K$_2$CuAsCl$_6$ in Fm$\bar{3}$m; rev-vdW-DF2; mean electron effective mass: 0.35 m_e
ordered Hf$_{0.5}$Zr$_{0.5}$C in R$\bar{3}$m; SevenNet-l3i5 (machine-learned potential); volume: 12.9 Å³/atom
TaSnPt$_2$Te$_8$ in P2/m, +0.75% biaxial strain parallel to (001); rev-vdW-DF2; volume: 28.0 Å³/atom
Cs$_2$Sn$_2$Cl$_3$Br$_3$ in P$\bar{4}$m2; PBEsol; density: 3.932 g/cm³; mean distance to the nearest neighbour: 3.028 Å; lattice constant a: 5.640 Å; lattice constant c: 11.28 Å; mean distance from the Sn site to its 6 nearest neighbours: 2.820 Å
BaSrZr2O6 in P4/mmm; PBE; formation energy: -3.28 eV/atom
LuSc$_6$AlN$_8$ in Pmm2; PBE; volume: 11.4 Å³/atom
HfZr$_2$TiO$_8$ in I$\bar{4}$2m; PBE; volume: 11.2 Å³/atom
ordered Sn$_{0.2}$Si$_{0.8}$C in I$\bar{4}$m2, at p = 5 GPa; GFN1-xTB (tight binding); volume: 11.4 Å³/atom